Simulation summary

| formula | symmetry | experimental value | functional | result |
|---|---|---|---|---|
| CrV3Sb2(PO4)6 | P1 | - | r2SCAN+U | spontaneous magnetization 0.025 T |
| Rb₃(O₂)F₂ | Immm, no. 71 | - | r²SCAN | spontaneous magnetization 0.077 T |
| Li₇Nb₈O₂₄ | P1, no. 1 | - | r²SCAN | spontaneous magnetization 0.027 T |
| Ti₆NbIn₃ | P2₁/m, no. 11 | - | r²SCAN | spontaneous magnetization 0.15 T; spin polarisation at the Fermi level -11 % |
| Zr3Ni8Al | R3m | - | r²SCAN | spontaneous magnetization 0.038 T; spin polarisation at the Fermi level 3 % |
| Fe₁₅O₁₆ | P1, no. 1 | - | r2SCAN+U | spontaneous magnetization 0.14 T |
| Sc₆AlAs₂ | P6̄2m, no. 189 | - | r²SCAN | spontaneous magnetization 0.36 T; spin polarisation at the Fermi level -51 % |
| Eu(SO₄)F | Pnma, no. 62 | - | r²SCAN | spontaneous magnetization 0.72 T |
| Ba2Sr6Ni | Fm-3m | - | r²SCAN | spontaneous magnetization 0.011 T; spin polarisation at the Fermi level -5 % |
| Pt₄Ag | Immm, no. 71 | - | r²SCAN | spontaneous magnetization 0.15 T; spin polarisation at the Fermi level -17 % |
| HfTiZnIn | P4mm, no. 99 | - | r²SCAN | spontaneous magnetization 0.20 T; spin polarisation at the Fermi level -23 % |
| Fe₃Co₂ | I4/mmm, no. 139 | Co0.4Fe0.6 (alloy): saturation magnetisation 2.43 T (film, electrodeposited with boron reducer, annealed at 200 C) | r²SCAN | spontaneous magnetization 2.50 T; spin polarisation at the Fermi level -21 % |
| EuTi(BO3)2 | R-3 | - | r²SCAN | spontaneous magnetization 0.74 T |
| NiIr | P6̄m2, no. 187 | - | r²SCAN | spontaneous magnetization 0.73 T; spin polarisation at the Fermi level -59 % |
| La2CuCoO6 | R-3 | - | r2SCAN+U | spontaneous magnetization 0.20 T |
| Co₂Ni₅Rh₅ | C2/m, no. 12 | - | r²SCAN | spontaneous magnetization 1.02 T; spin polarisation at the Fermi level -41 % |